Simulation summary

rhombohedral CuBiF4 in R-3m
functional: HSE03
calculated band gap: 2.35 eV

hexagonal Na2ZnNbO4 in P-6m2
functional: PW91
calculated band gap: 0.00 eV